| formula | case | functional | remark | result |
|---|---|---|---|---|
| amorphous indium gallium oxide with an atomic In:Ga ratio of 2:1 | O atom (bonded to 3 In and 1 Ga at 1.99 to 2.25 Å), defect-free quenched configuration #4 | r²SCAN with semicore states | such values missed their lab check; a learned potential made the glass | C_Q(¹⁷O) 2.52 MHz |
| amorphous In-Ga-Zn-O (In:Ga:Zn = 3:2:1) | O atom (bonded to 3 In and 1 Ga; 3.65 Å from the defect) at an O vacancy (charge 0; the missing O was bonded to 3 In and 1 Ga; nearest metals In at 1.9 Å, In at 2.1 Å, In at 2.4 Å, Ga at 2.4 Å and Ga at 3.7 Å) | HSE06 on r²SCAN geometries | such values missed their lab check; a learned potential made the glass; it may ionize in a larger cell | C_Q(¹⁷O) 5.62 MHz |
| amorphous In-Ga-Zn-O (In:Ga:Zn = 2:1:3) | O atom (bonded to 2 Ga and 1 Zn; 3.76 Å from the defect) at an O vacancy (charge 0; the missing O was bonded to 2 In and 2 Zn; nearest metals In at 1.6 Å, Zn at 1.8 Å, In at 2.3 Å, Zn at 2.5 Å and Zn at 3.4 Å) | LAK on r²SCAN geometries | such values missed their lab check; a learned potential made the glass | C_Q(¹⁷O) -3.79 MHz |
| amorphous Ga-Zn oxide (Ga:Zn = 5:1) | O atom (bonded to 3 Ga at 1.85 to 1.89 Å), defect-free, quenched sample 3 | r²SCAN with semicore states | such values missed their lab check; a learned potential made the glass | C_Q(¹⁷O) 6.50 MHz |
| amorphous In-Ga-Zn oxide (In:Ga:Zn = 4:1:1) | O atom (bonded to 2 In and 1 Ga at 1.89 to 2.24 Å), defect-free, quenched sample 5 | LAK on r²SCAN geometries | such values missed their lab check; a learned potential made the glass | C_Q(¹⁷O) 4.43 MHz |
| amorphous gallium zinc oxide with an atomic Ga:Zn ratio of 1:2 | O atom (bonded to 4 Zn; 3.12 Å from the defect) at an O vacancy holding one H (charge -1; as H on metal; the missing O was bonded to 4 Zn; nearest metals Zn at 1.8 Å, Zn at 1.8 Å, Zn at 2.0 Å, Zn at 2.2 Å and Ga at 3.1 Å) | HSE06 on r²SCAN geometries | such values missed their lab check; a learned potential made the glass; it may ionize in a larger cell; metals trap two of the electrons, and in HSE06 such forms are almost never as stable as charge +1 | C_Q(¹⁷O) 1.89 MHz |
| amorphous gallium zinc oxide with an atomic Ga:Zn ratio of 1:5 | O atom (bonded to 4 Zn at 1.91 to 2.01 Å), defect-free quenched configuration #5 | r²SCAN with semicore states | such values missed their lab check; a learned potential made the glass; the sign means little, as η is near 1 | C_Q(¹⁷O) -1.13 MHz |
| amorphous-phase Ga2O3 | O atom (bonded to 3 Ga at 1.83 to 1.98 Å), defect-free quenched configuration #6 | r²SCAN with semicore states | such values missed their lab check; a learned potential made the glass | C_Q(¹⁷O) 5.83 MHz |
| amorphous indium zinc oxide with an atomic In:Zn ratio of 2:1 | O atom (bonded to 2 In and 1 Zn at 1.98 to 2.15 Å), defect-free quenched configuration #4 | r²SCAN with semicore states | such values missed their lab check; a learned potential made the glass | C_Q(¹⁷O) 3.89 MHz |
| amorphous Ga-Zn oxide (Ga:Zn = 2:1) | O atom (bonded to 3 Ga; 3.99 Å from the defect) at interstitial H (charge +1; as a hydroxyl; nearest metals Zn at 2.3 Å, Ga at 2.4 Å, Zn at 2.8 Å, Ga at 3.0 Å and Ga at 3.1 Å) | LAK on r²SCAN geometries | such values missed their lab check; a learned potential made the glass | C_Q(¹⁷O) 4.69 MHz |
| amorphous In-Ga-Zn-O (In:Ga:Zn = 2:3:1) | O atom (bonded to 1 In and 2 Ga; 2.95 Å from the defect) at interstitial H (charge -1; as a hydroxyl; nearest metals Ga at 2.3 Å, In at 2.8 Å, In at 2.8 Å, In at 2.9 Å and Ga at 2.9 Å) | LAK on r²SCAN geometries | such values missed their lab check; a learned potential made the glass; metals trap two of the electrons, and in HSE06 such forms are almost never as stable as charge +1; includes a lasting rearrangement of the glass | C_Q(¹⁷O) 4.68 MHz |
| amorphous In-Zn oxide (In:Zn = 1:2) | O atom (bonded to 2 In and 2 Zn; 3.20 Å from the defect) at an O vacancy with one H 2.9 Å away (charge -1; as H on metal; the missing O was bonded to 4 Zn; the metals nearest to the vacant site are Zn at 1.5 Å, Zn at 1.6 Å, Zn at 1.8 Å, Zn at 2.3 Å and Zn at 3.2 Å) | LAK on r²SCAN geometries | such values missed their lab check; a learned potential made the glass; it may ionize in a larger cell; metals trap two of the electrons, and in HSE06 such forms are almost never as stable as charge +1; the sign means little, as η is near 1 | C_Q(¹⁷O) -2.32 MHz |
| amorphous In-Zn oxide (In:Zn = 5:1) | O atom (bonded to 3 In at 2.00 to 2.21 Å), defect-free, quenched sample 5 | LAK on r²SCAN geometries | such values missed their lab check; a learned potential made the glass | C_Q(¹⁷O) 4.05 MHz |
| amorphous In-Ga-Zn oxide (In:Ga:Zn = 1:1:2) | O atom (bonded to 1 In, 1 Ga and 2 Zn; 2.94 Å from the defect) at interstitial H (charge -1; as H on metal; nearest metals Zn at 1.6 Å, Zn at 1.9 Å, Ga at 2.5 Å, Zn at 2.6 Å and Ga at 3.0 Å) | LAK on r²SCAN geometries | such values missed their lab check; a learned potential made the glass; usually not the lowest form at this charge | C_Q(¹⁷O) -2.83 MHz |
| amorphous indium gallium oxide with an atomic In:Ga ratio of 1:2 | O atom (bonded to 2 In and 2 Ga; 3.08 Å from the defect) at an O vacancy (charge 0; the missing O was bonded to 1 In and 2 Ga; nearest metals In at 1.7 Å, Ga at 1.8 Å, Ga at 2.8 Å, Ga at 3.1 Å and In at 3.3 Å) | r2SCAN meta-GGA | such values missed their lab check; a learned potential made the glass; includes a lasting rearrangement of the glass | C_Q(¹⁷O) 5.16 MHz; η (EFG) 0.31 |
| amorphous In-Ga-Zn-O (In:Ga:Zn = 5:1:3) | O atom (bonded to 4 In at 2.11 to 2.28 Å), defect-free quenched configuration #5 | r²SCAN with semicore states | such values missed their lab check; a learned potential made the glass | C_Q(¹⁷O) 1.95 MHz |
| amorphous In-Ga-Zn-O (In:Ga:Zn = 1:3:6) | O atom (bonded to 1 Ga and 2 Zn; 3.80 Å from the defect) at interstitial H (charge -1; as a hydroxyl; nearest metals Zn at 2.5 Å, Zn at 2.6 Å, In at 2.7 Å, In at 2.8 Å and In at 3.1 Å) | HSE06 on r²SCAN geometries | such values missed their lab check; a learned potential made the glass; metals trap two of the electrons, and in HSE06 such forms are almost never as stable as charge +1 | C_Q(¹⁷O) 4.86 MHz |
| amorphous Ga-Zn oxide (Ga:Zn = 1:1) | O atom (bonded to 2 Ga and 1 Zn; 3.04 Å from the defect) at an O vacancy (charge 0; the missing O was bonded to 1 Ga and 2 Zn; nearest metals Ga at 1.5 Å, Zn at 1.6 Å, Zn at 1.8 Å, Zn at 2.9 Å and Zn at 3.8 Å) | r2SCAN meta-GGA | such values missed their lab check; a learned potential made the glass | C_Q(¹⁷O) 4.93 MHz; η (EFG) 0.64 |
| amorphous-phase InGaZnO4 | O atom (bonded to 1 In, 2 Ga and 1 Zn; 3.14 Å from the defect) at an O vacancy with one H 2.3 Å away (charge +1; as H on metal; the missing O was bonded to 1 In, 1 Ga and 2 Zn; the metals nearest to the vacant site are Ga at 2.0 Å, Zn at 2.2 Å, Zn at 2.4 Å, In at 3.0 Å and Ga at 3.1 Å) | HSE06 on r²SCAN geometries | such values missed their lab check; a learned potential made the glass; the sign means little, as η is near 1 | C_Q(¹⁷O) 2.03 MHz |
| amorphous indium gallium oxide with an atomic In:Ga ratio of 1:1 | O atom (bonded to 2 In and 2 Ga; 3.45 Å from the defect) at interstitial H (charge -1; as a hydroxyl; nearest metals In at 2.5 Å, In at 2.5 Å, In at 2.6 Å, In at 2.8 Å and Ga at 3.0 Å) | r2SCAN meta-GGA | such values missed their lab check; a learned potential made the glass; metals trap two of the electrons, and in HSE06 such forms are almost never as stable as charge +1; includes a lasting rearrangement of the glass | C_Q(¹⁷O) 1.63 MHz; η (EFG) 0.59 |
| amorphous In-Ga-Zn oxide (In:Ga:Zn = 1:1:4) | O atom (bonded to 1 In, 1 Ga and 1 Zn; to 1 In, 1 Ga and 2 Zn without the defect; 3.95 Å from the defect) at an O vacancy holding one H (charge -1; as H on metal; the missing O was bonded to 2 Ga and 2 Zn; nearest metals Zn at 1.3 Å, Ga at 1.9 Å, Ga at 2.4 Å, Zn at 2.5 Å and Zn at 2.9 Å) | HSE06 on r²SCAN geometries | such values missed their lab check; a learned potential made the glass; metals trap two of the electrons, and in HSE06 such forms are almost never as stable as charge +1 | C_Q(¹⁷O) 5.99 MHz |
| amorphous In-Ga-Zn oxide (In:Ga:Zn = 1:4:1) | O atom (bonded to 2 Ga and 1 Zn; 3.35 Å from the defect) at an O vacancy (charge 0; the missing O was bonded to 1 In, 2 Ga and 1 Zn; nearest metals Ga at 1.5 Å, Zn at 1.7 Å, Ga at 2.3 Å, In at 2.3 Å and Ga at 3.5 Å) | r2SCAN meta-GGA | such values missed their lab check; a learned potential made the glass | C_Q(¹⁷O) 4.32 MHz; η (EFG) 0.75 |
| amorphous In-Ga-Zn-O (In:Ga:Zn = 1:2:1) | O atom (bonded to 2 In and 1 Ga; 2.31 Å from the defect) at an O vacancy with one H 3.5 Å away (charge -1; as H on metal; the missing O was bonded to 1 In and 2 Ga; the metals nearest to the vacant site are In at 1.5 Å, Ga at 1.7 Å, In at 2.6 Å, Ga at 2.9 Å and Ga at 3.2 Å) | LAK on r²SCAN geometries | such values missed their lab check; a learned potential made the glass; metals trap two of the electrons, and in HSE06 such forms are almost never as stable as charge +1 | C_Q(¹⁷O) 3.23 MHz |
| amorphous In-Ga-Zn-O (In:Ga:Zn = 10:1:1) | O atom (bonded to 4 In; 3.43 Å from the defect) at interstitial H (charge -1; as a hydroxyl; nearest metals Zn at 2.5 Å, In at 2.6 Å, In at 2.8 Å, In at 2.9 Å and In at 3.3 Å) | LAK on r²SCAN geometries | such values missed their lab check; a learned potential made the glass; it may ionize in a larger cell; metals trap two of the electrons, and in HSE06 such forms are almost never as stable as charge +1 | C_Q(¹⁷O) 1.94 MHz |
| amorphous In-Ga-Zn-O (In:Ga:Zn = 5:1:6) | O atom (bonded to 1 In and 3 Zn; 2.59 Å from the defect) at an O vacancy with one H 3.3 Å away (charge -1; as H on metal; the missing O was bonded to 2 In and 2 Zn; the metals nearest to the vacant site are In at 1.6 Å, Zn at 1.8 Å, Zn at 2.0 Å, Zn at 2.3 Å and Zn at 3.6 Å) | LAK on r²SCAN geometries | such values missed their lab check; a learned potential made the glass; it may ionize in a larger cell; metals trap two of the electrons, and in HSE06 such forms are almost never as stable as charge +1 | C_Q(¹⁷O) 2.32 MHz |
| amorphous In-Ga-Zn oxide (In:Ga:Zn = 1:3:2) | O atom (bonded to 1 In and 2 Ga; 2.64 Å from the defect) at interstitial H (charge -1; as H on metal; nearest metals Zn at 1.6 Å, Ga at 1.9 Å, Ga at 2.7 Å, Zn at 2.7 Å and Zn at 3.6 Å) | HSE06 on r²SCAN geometries | such values missed their lab check; a learned potential made the glass; usually not the lowest form at this charge | C_Q(¹⁷O) 3.97 MHz |
| amorphous indium gallium oxide with an atomic In:Ga ratio of 3:1 | O atom (bonded to 4 In at 2.09 to 2.31 Å), defect-free quenched configuration #8 | r²SCAN with semicore states | such values missed their lab check; a learned potential made the glass | C_Q(¹⁷O) 1.43 MHz |
| amorphous indium zinc oxide with an atomic In:Zn ratio of 1:5 | O atom (bonded to 1 In and 3 Zn; 3.73 Å from the defect) at interstitial H (charge +1; as a hydroxyl; nearest metals Zn at 2.3 Å, Zn at 2.4 Å, Zn at 2.5 Å, Zn at 2.5 Å and Zn at 2.8 Å) | LAK on r²SCAN geometries | such values missed their lab check; a learned potential made the glass | C_Q(¹⁷O) 2.36 MHz |
| amorphous In-Zn oxide (In:Zn = 1:1) | O atom (bonded to 2 In and 3 Zn; to 2 In and 2 Zn without the defect; 2.67 Å from the defect) at an O vacancy (charge 0; the missing O was bonded to 2 In and 2 Zn; nearest metals Zn at 1.7 Å, In at 1.8 Å, In at 2.1 Å, Zn at 2.3 Å and Zn at 3.0 Å) | r2SCAN meta-GGA | such values missed their lab check; a learned potential made the glass | C_Q(¹⁷O) -1.42 MHz; η (EFG) 0.83 |
| amorphous indium zinc oxide with an atomic In:Zn ratio of 1:3 | O atom (of a hydroxyl; neighbours Zn at 2.04 Å (which has 4 O), Zn at 2.07 Å (4 O), In at 2.31 Å (6 O); H at 1.005 Å; 1.01 Å from the defect) at interstitial H (charge +1; as a hydroxyl; nearest metals Zn at 2.2 Å, Zn at 2.5 Å, In at 2.7 Å, In at 2.8 Å and Zn at 2.8 Å) | HSE06 on r²SCAN geometries | such values missed their lab check; a learned potential made the glass; the sign means little, as η is near 1 | C_Q(¹⁷O) -3.44 MHz; η (EFG) 0.95 |
| amorphous In-Ga-Zn-O (In:Ga:Zn = 3:1:1) | O atom (bonded to 2 In, 1 Ga and 1 Zn; 3.91 Å from the defect) at interstitial H (charge -1; as H on metal; nearest metals In at 1.8 Å, In at 2.3 Å, In at 2.7 Å, In at 3.0 Å and Ga at 3.2 Å) | LAK on r²SCAN geometries | such values missed their lab check; a learned potential made the glass; usually not the lowest form at this charge | C_Q(¹⁷O) 2.86 MHz |